DFT results

When C11H20N2O3 (P1) is calculated with r²SCAN+D3(BJ) (remark: doubtful: it includes the strain energy of another functional's geometry), the ΔH_f is -0.35 eV atom⁻¹.
When HfZrSeS5 (Pm) is calculated with r²SCAN+rVV10, the calculated minimum direct band gap is 1.368 eV.